Simulation summary

Crystal	Symmetry	System	Method	Elastic tensor component C13 [GPa]	Elastic tensor component C33 [GPa]	Elastic tensor component C44 [GPa]	Polycrystalline Poisson's ratio ν (Hill average)	Longitudinal wave speed cL in a polycrystal [km/s]	Isotropic aggregate VS [km/s]
CsCaBi	P4/nmm, tetragonal	3 GPa	DFT (PBEsol)	23.55	45.61	2.31	0.388	2.676	1.146